1. LaCu2BiO2Te2 (P4mm): DFT-r2SCAN lowest zone-center optical phonon frequency (negative if imaginary) 11.45 cm⁻¹